1. NiSi [Pnma, no. 62], C atoms randomly occupying interstitial sites, 3.1 per 100 lattice sites, begun on the site that a DFT search chose: PBEsol (remark: the interstitials may not be on their most stable site) rms displacement u_rms of atoms from their lattice sites 0.15 Å, largest principal strain against the perfect crystal at equal volume (in any cell, uncertain by up to 2 points) 2.4 %, average CN (interstitial–Si) 2.8, average CN (interstitial–Ni) 3
2. Mo3Al8 [C2/m, no. 12], random vacancies on the Al sublattice, 6.1 per 100 lattice sites, or 8% of the Al sites: PBEsol rms displacement u_rms of atoms from their lattice sites 0.17 Å, largest principal strain against the perfect crystal at equal volume (in any cell, uncertain by up to 2 points) 2.1 %
3. RhAl [Pm-3m], randomly placed interstitial H atoms, 6.1 per 100 lattice sites: PBEsol rms displacement u_rms of atoms from their lattice sites 0.07 Å, largest principal strain against the perfect crystal at equal volume (in any cell, uncertain by up to 2 points) 2.1 %, average CN (interstitial–Rh) 2, average CN (interstitial–Al) 0.7
4. TiSi [Pnma], randomly placed interstitial O atoms, 3.1 per 100 lattice sites: PBEsol rms displacement u_rms of atoms from their lattice sites 0.07 Å, largest principal strain against the perfect crystal at equal volume (in any cell, uncertain by up to 2 points) 0.8 %, average CN (interstitial–Si) 1.1, average CN (interstitial–Ti) 3
5. Al3Ni2 [P-3m1, no. 164], random vacancies on the Al sublattice, 12.0 per 100 lattice sites, or 20% of the Al sites: PBEsol (remark: the lattice partly rebuilt itself on relaxing; a cell changed shape, which a film might not allow) rms displacement u_rms of atoms from their lattice sites 1.15 Å, largest principal strain against the perfect crystal at equal volume (in any cell, uncertain by up to 2 points) 11.4 %
6. TiAl3 [I4/mmm, no. 139], O atoms randomly occupying interstitial sites, D022 structure, 12.0 per 100 lattice sites: PBEsol rms displacement u_rms of atoms from their lattice sites 0.17 Å, largest principal strain against the perfect crystal at equal volume (in any cell, uncertain by up to 2 points) 1.6 %, average CN (interstitial–Al) 2.6, average CN (interstitial–Ti) 1.9
7. ZrSi2 [Cmcm], randomly placed Zr atoms on Si sites, 2.9 per 100 lattice sites, or 4% of the Si sites: PBEsol (remark: many defects may have changed form on relaxing) rms displacement u_rms of atoms from their lattice sites 0.18 Å, largest principal strain against the perfect crystal at equal volume (in any cell, uncertain by up to 2 points) 1.2 %
8. Ni2Si [Pnma], randomly placed Si atoms on Ni sites, 12.0 per 100 lattice sites, or 18% of the Ni sites: PBEsol (remark: many defects may have changed form on relaxing; a cell changed shape, which a film might not allow) rms displacement u_rms of atoms from their lattice sites 0.35 Å, largest principal strain against the perfect crystal at equal volume (in any cell, uncertain by up to 2 points) 5.4 %